DFT results

## MgZn3W4N8 (C2/m)
HSE06 results
calculated electronic band gap: 1.08 eV

## NbIr₄Al₅ (P4/mmm), Sn at the Al position (Sn_Al) (site 3 of 3), 1 in 20
PBEsol results
substitutional energy: 2.82 eV

## IrCo₃Ni (R3m)
PBEsol results
ΔHf: 0.08 eV per atom

## Y₂Pt₃PdGa₂ (P3m1), neutral missing Pt atom (v_Pt) (next to 3 Ga, 4 Pt and 4 Y), 32-atom cell
HSE06 results
D(E) averaged from about 0.4 eV below to about 0.4 eV above EF: 0.435 states/eV per atom

## Mn3Co4Ga (I4/mmm)
PBEsol results
K0: 228 GPa

## Sr₂Ni₃(1 0 0) surface (Immm), 6.3 Å film
HSE06 results
E_vac − EF: 2.62 eV

## K₃Au₃As₂ (R-3m), neutral missing As atom (v_As), 32-atom cell, from the pure elements
r²SCAN results
formation energy: 2.53 eV

## BaSr₃V₂O₈ (Amm2)
r²SCAN results
D(E) averaged from about 0.4 eV below to about 0.4 eV above EF: 0.282 states/eV per atom
spin polarization near EF: 96.27 %
highest spin magnetic moment among all atomic sites: 1.054 μ_B
ΔH_mix relative to Sr₂VO₄ (I4/mmm) and Ba₂VO₄ (I4/mmm): 15.67 meV atom⁻¹

## La₃NiIn₃Ge₂ (P-62m)
MACE-MPA-0 (machine-learned potential) results
Voigt–Reuss–Hill shear modulus: 32.12 GPa
Young's modulus (Voigt–Reuss–Hill average): 82.16 GPa
elastic stiffness coefficient c11: 91.16 GPa
elastic stiffness coefficient c12: 45.28 GPa
elastic stiffness coefficient c13: 43.92 GPa
elastic stiffness coefficient c33: 110.8 GPa

## HfSSe (C2/m), 2D slab, 3 layers
r²SCAN+D3(BJ) results
electron effective mass m*: 0.38 m_e

## Ti₂AlN(10-10) surface (P6₃/mmc), 12.8 Å film
MACE-MPA-0 (machine-learned potential) results
E_surf: 2.46 J/m2

## TiAl₁₂ (Im-3)
r²SCAN results
lattice parameter a: 7.598 angstrom
theoretical density: 2.813 g/cm3
⟨dNN⟩: 2.739 angstrom
shortest nearest-neighbor distance: 2.739 angstrom

## CuF₃ (C2/m), 2D slab, 2 layers
HSE06+D3 results
EA: 8.17 eV

## ScTa₃Nb₅ (Imm2)
HSE06 results
average volume per atom: 18.6 Å^3/atom

## SrSc₂Te₄ (P2₁/m), Ba at the Sr position (Ba_Sr), 1 in 4
PET-MAD-S 1.6 (machine-learned potential) results
substitutional energy: -0.27 eV

## CaGeN (P4/nmm), neutral antisite Ge on the Ca sublattice (Ge_Ca), 24-atom cell, from the pure elements
optB88-vdW results
remark: doubtful: it includes the strain energy of another functional's geometry
formation energy: 3.65 eV

## Sc₂PdAg (P4/mmm)
LDA results
remark: doubtful: it includes the strain energy of another functional's geometry
ΔHf: -0.59 eV per atom

## In₂Ga₂Al₃N₇ (R3m), neutral missing In atom (v_In) (site 1 of 2), 42-atom cell
r²SCAN results
average nearest-neighbor outward relaxation at the defect site: 0.032 angstrom
maximum change in position of a host atom: 0.188 angstrom

## chalcopyrite MgSiAs2 (I-42d), Pt substituting for Si, 1 in 16
r²SCAN+D3(BJ) results
M_tot per cell: 2 μ_B
highest spin magnetic moment among all atomic sites: 0.431 μ_B

## BaYB₁₂ (Fm-3m), neutral missing Y atom (v_Y), 56-atom cell
r²SCAN+D3(BJ) results
D(E) averaged from about 0.4 eV below to about 0.4 eV above EF: 0.049 states/eV per atom

## Ag₂CuSn (P4/mmm), Mn at the Cu position (Mn_Cu), 1 in 8
r²SCAN results
substitutional energy: -0.30 eV

## La₄As₃Se (P2/c), neutral missing As atom (v_As) (site 2 of 3), 32-atom cell, from the pure elements
PBEsol results
formation energy: 3.79 eV

## ZrSi₂C₃ (Pmm2), neutral missing C atom (v_C) (site 4 of 4), 48-atom cell, from the pure elements
rMS-RPBEl results
remark: doubtful: it includes the strain energy of another functional's geometry
formation energy: 3.45 eV

## Sr₂Mg₅In₃ (P-4m2), neutral antisite In on the Mg sublattice (In_Mg) (site 4 of 4), 30-atom cell
SG4 results
D(E) averaged from about 0.4 eV below to about 0.4 eV above EF: 0.458 states/eV per atom